First-principles data

MoFeSn in P6$_{3}$/mmc, (0001) in-plane biaxial strain of -3% by GGA-PBEsol -> density of electronic states g(E) within roughly 0.2 eV on either side of the Fermi level 0.880 states/eV per atom, largest atomic spin magnetic moment 1.924 Bohr magnetons, elastic strain energy 34.05 meV atom⁻¹, ⟨σ$_{∥}$⟩ (tension positive) -12.22 GPa
HfTi$_{3}$Si$_{3}$Ge in Pm, under uniaxial strain of +2% in the [001] direction, other dimensions fixed by GGA-PBE -> density of electronic states g(E) within roughly 0.2 eV on either side of the Fermi level 0.329 states/eV per atom, elastic strain energy 3.929 meV atom⁻¹, uniaxial stress (tension positive) 3.988 GPa
RhSn in P213, +1% uniaxial strain along [110], other dimensions held by GGA-PBEsol (remark: doubtful) -> density of electronic states g(E) within roughly 0.2 eV on either side of the Fermi level 0.254 states/eV per atom
FeMn$_{2}$ in P$\bar{3}$m1 by GGA-PBE (remark: doubtful) -> density of electronic states g(E) within roughly 0.2 eV on either side of the Fermi level 1.788 states/eV per atom, mean carrier speed at the Fermi energy 2.801 10⁵ m/s, isotropic shear modulus μ (Hill approximation) 138.0 GPa, Young's modulus (Voigt–Reuss–Hill average) 356.1 GPa, C11 498.8 GPa, C12 197.7 GPa
rock salt boron arsenide by r2SCAN meta-GGA -> density of electronic states g(E) within roughly 0.2 eV on either side of the Fermi level 0.369 states/eV per atom, mean carrier speed at the Fermi energy 12.90 10⁵ m/s, E − E$_{ZB}$ 1032 meV atom⁻¹
WPCl in P-6m2 by DFT-LDA -> density of electronic states g(E) within roughly 0.2 eV on either side of the Fermi level 0.656 states/eV per atom
SnReSe$_{4}$ in P2/m by LDA (VWN) (remark: doubtful: the run may have ended in a false, metastable or unconverged electronic or spin state) -> density of electronic states g(E) within roughly 0.2 eV on either side of the Fermi level 0.791 states/eV per atom, spin polarisation near the Fermi level 9.64 %, largest atomic spin magnetic moment 0.249 Bohr magnetons
ordered Sn$_{0.5}$Ge$_{2.5}$V$_{2}$ in I$\bar{4}$ by DFT-LDA -> density of electronic states g(E) within roughly 0.2 eV on either side of the Fermi level 0.953 states/eV per atom
Ni$_{3}$Sn$_{2}$Sb$_{2}$ in C2/m, (100) in-plane biaxial strain of -2% by optB88-vdW -> density of electronic states g(E) within roughly 0.2 eV on either side of the Fermi level 0.472 states/eV per atom, elastic strain energy 6.161 meV atom⁻¹, ⟨σ$_{∥}$⟩ (tension positive) -2.602 GPa
TiReSi in P$\bar{6}$2m, +1% strain applied along the [0001] axis by optB88-vdW -> density of electronic states g(E) within roughly 0.2 eV on either side of the Fermi level 0.253 states/eV per atom, elastic strain energy 1.120 meV atom⁻¹, uniaxial stress (tension positive) 2.513 GPa
TiVSi$_{4}$ in Amm2, (001) in-plane biaxial strain of +3.6% by GGA-PBE -> density of electronic states g(E) within roughly 0.2 eV on either side of the Fermi level 0.532 states/eV per atom
ZrW$_{2}$N$_{3}$ in I4/mmm, in the ZrV$_{2}$N$_{3}$ lattice by r2SCAN meta-GGA -> density of electronic states g(E) within roughly 0.2 eV on either side of the Fermi level 0.436 states/eV per atom
InBNAs in Pmm2 by revTPSS -> density of electronic states g(E) within roughly 0.2 eV on either side of the Fermi level 0.266 states/eV per atom, mean carrier speed at the Fermi energy 6.798 10⁵ m/s
AuAgSe in Pmmm, pressure: 15 GPa by LDA (VWN) -> density of electronic states g(E) within roughly 0.2 eV on either side of the Fermi level 0.270 states/eV per atom
VPt2Se4Te2 in P-3m1 by DFT-LDA -> density of electronic states g(E) within roughly 0.2 eV on either side of the Fermi level 0.508 states/eV per atom, spin polarisation near the Fermi level 69.61 %, largest atomic spin magnetic moment 1.497 Bohr magnetons
Ge$_{3}$C$_{2}$ in Imm2, pressure: 16 GPa by rev-vdW-DF2 -> density of electronic states g(E) within roughly 0.2 eV on either side of the Fermi level 0.125 states/eV per atom
ordered Ni$_{2}$Si$_{0.5}$Ge$_{0.5}$ in P$\bar{6}$m2 by GGA-PBE -> density of electronic states g(E) within roughly 0.2 eV on either side of the Fermi level 0.603 states/eV per atom
Ca$_{2}$ZrFeO$_{6}$ in Fm$\bar{3}$m, in the Sr$_{2}$ZrFeO$_{6}$ lattice by r2SCAN meta-GGA -> density of electronic states g(E) within roughly 0.2 eV on either side of the Fermi level 0.382 states/eV per atom, spin polarisation near the Fermi level -99.99 %, largest atomic spin magnetic moment 1.780 Bohr magnetons
InBSb$_{2}$ in R3m by GGA-PBE -> density of electronic states g(E) within roughly 0.2 eV on either side of the Fermi level 0.213 states/eV per atom, mean carrier speed at the Fermi energy 4.591 10⁵ m/s, isotropic shear modulus μ (Hill approximation) 21.31 GPa, Young's modulus (Voigt–Reuss–Hill average) 55.93 GPa, C11 66.89 GPa, C12 33.24 GPa
Ag$_{5}$AuSn$_{2}$ in Pmm2 by GGA-PBE -> density of electronic states g(E) within roughly 0.2 eV on either side of the Fermi level 0.301 states/eV per atom
Pd (palladium) in Fm$\bar{3}$m by r2SCAN meta-GGA -> density of electronic states g(E) within roughly 0.2 eV on either side of the Fermi level 2.081 states/eV per atom, mean carrier speed at the Fermi energy 2.857 10⁵ m/s
RuCoNiSi$_{6}$ in I4mm by RPBE -> density of electronic states g(E) within roughly 0.2 eV on either side of the Fermi level 0.398 states/eV per atom
Rb$_{2}$PbCuBr$_{6}$ in Fm$\bar{3}$m by DFT-LDA (remark: doubtful) -> density of electronic states g(E) within roughly 0.2 eV on either side of the Fermi level 0.212 states/eV per atom
CoMo$_{2}$ in Fmmm by LAK -> density of electronic states g(E) within roughly 0.2 eV on either side of the Fermi level 0.489 states/eV per atom, mean carrier speed at the Fermi energy 5.380 10⁵ m/s
cubic SrNbO$_{3}$ by GGA-PBE (remark: doubtful) -> density of electronic states g(E) within roughly 0.2 eV on either side of the Fermi level 0.239 states/eV per atom
Ag3Ga3Sn2 in Pmm2, at 1 GPa by GGA-PBE -> density of electronic states g(E) within roughly 0.2 eV on either side of the Fermi level 0.393 states/eV per atom
AlSn in C2/m by PBE+D3(BJ) -> density of electronic states g(E) within roughly 0.2 eV on either side of the Fermi level 0.511 states/eV per atom
ordered Ta$_{0.5}$Nb$_{0.5}$N in P$\bar{6}$m2 by revTPSS -> density of electronic states g(E) within roughly 0.2 eV on either side of the Fermi level 0.058 states/eV per atom
PdPtGe in Pm, (010) in-plane biaxial strain of +0.8% by GGA-PBE -> density of electronic states g(E) within roughly 0.2 eV on either side of the Fermi level 0.239 states/eV per atom, elastic strain energy 0.513 meV atom⁻¹, ⟨σ$_{∥}$⟩ (tension positive) 0.745 GPa
Mo$_{2}$CoS$_{4}$ in C2/m, (010) in-plane biaxial strain of -2.25% by GGA-PBEsol -> density of electronic states g(E) within roughly 0.2 eV on either side of the Fermi level 0.568 states/eV per atom
CoAl$_{2}$ in Cmmm, pressure: 15 GPa by DFT-LDA -> density of electronic states g(E) within roughly 0.2 eV on either side of the Fermi level 0.381 states/eV per atom
Ni3Cu3Sn2 in Pmm2, +4.5% shear strain between [010] and [001] by GGA-PBEsol -> density of electronic states g(E) within roughly 0.2 eV on either side of the Fermi level 0.545 states/eV per atom